DFT results

Within r2SCAN meta-GGA, Ba4TiIrO8 (Cmmm, #65) is found to have a density of 7.08 g/cm³, an E_hull (compound itself excluded from the hull) of -3 meV atom⁻¹ and an E_coh per atom of 5.77 eV per atom.

A dilute solid solution of lithium in LiSc8In23 (P4/mmm, #123) was studied in r2SCAN meta-GGA, where its impurity solution enthalpy equals -0.80 eV, its enthalpy of solution of the dopant at saturation equals -0.13 eV, its impurity relaxation volume Ω_rel equals -10.0 Å3 and its E_b (solute–vacancy) equals -0.03 eV.

The (013) surface of Ba6Y2Al4O15 (P2/c) was studied in r2SCAN meta-GGA, where its surface energy γ equals 1.1 J m-2.

Within r2SCAN meta-GGA, Gd4Ni2Si2Bi (Pnma, #62) is found to have a bulk modulus B_0 of 76 GPa.

Bi2Si2O7 (C2/m, #12) was studied in r2SCAN meta-GGA, where its density equals 6.36 g/cm³, its E_hull (compound itself excluded from the hull) equals 52 meV atom⁻¹ and its E_coh per atom equals 5.29 eV per atom.

Fe3Co2 (R-3m, #166) (double counting: fixed, kelvin: 600) was studied in r2SCAN+DMFT at 600 K with a fixed double counting, paramagnetic, where its E_g (DMFT, paramagnetic) equals 0.0 eV, its largest long-time local moment (z component, paramagnetic DMFT) equals 2.16 Bohr magnetons and its largest DMFT instantaneous on-site magnetic moment (z component) equals 2.53 Bohr magnetons.

potassium lanthanum double tungstate (C2/m, #12) was studied in HSE06 hybrid DFT, where its calculated VBM–CBM gap equals 5.2 eV.

BiAsS3 (Pna2_1, #33) was studied in DD-r2SCANH with spin-orbit coupling, where its difference between the lowest direct and fundamental band gaps (E_dir − E_g) in DD-r2SCANH equals 0.07 eV.